Calculated properties

Compound  Space group  System  Method  Density of states within about 0.4 eV of the Fermi level [states/eV per atom]
ScPtAu  #107  neutral gold-on-scandium antisite, 27-atom cell  LDA+SOC  0.459